Calculated properties

tetragonal HfO8TiZr2 (space group I-4, #82) was studied in PBEsol, where its lattice constant a equals 5.010 Å and its lattice constant c equals 10.36 Å.
hexagonal H6LaO6Y (space group P-6, #174) was studied in r²SCAN, where its lattice constant a equals 6.414 Å and its lattice constant c equals 3.674 Å.
rhombohedral CdMgS2 (space group R3m, #160) was studied in PBE, where its lattice constant a equals 4.112 Å and its lattice constant c equals 20.10 Å.
Within PBE, monoclinic Hf2N4NbTi (space group P2/m, #10) is found to have a lattice constant a of 5.407 Å, a lattice constant b of 3.154 Å and a lattice constant c of 5.468 Å.
Aluminum substituting for gallium (site 1 of 3) in orthorhombic As6Ga5In (space group Pmm2, #25) (site fraction 1/10) was studied in PBEsol, where its lattice constant a equals 4.065 Å, its lattice constant b equals 12.22 Å, its lattice constant c equals 5.747 Å, its mean distance from the doped site to its 4 nearest neighbours equals 2.475 Å and its change in volume per atom equals -0.011 %.
Vanadium substituting for zirconium in scheelite-type O4SiZr (site fraction 1/4) was studied in PBEsol, where its lattice constant a equals 4.699 Å, its lattice constant c equals 10.28 Å, its mean distance from the doped site to its 8 nearest neighbours equals 2.108 Å and its change in volume per atom equals -3.279 %.
Silicon substituting for nitrogen (site 2 of 4) in trigonal In3N4Tl (space group P3m1, #156) (with 6.25% silicon) was studied in PBEsol, where its lattice constant a equals 3.585 Å, its lattice constant c equals 11.84 Å, its mean distance from the doped site to its 4 nearest neighbours equals 2.467 Å and its change in volume per atom equals 3.264 %.
Within PBE+D3(BJ), iodine substituting for selenium in trigonal Pt2S4Se2Ta (space group P-3m1, #164) (site fraction 1/8) is found to have a lattice constant a of 3.552 Å, a lattice constant c of 16.04 Å, a mean distance from the doped site to its 3 nearest neighbours of 2.725 Å and a change in volume per atom of 1.849 %.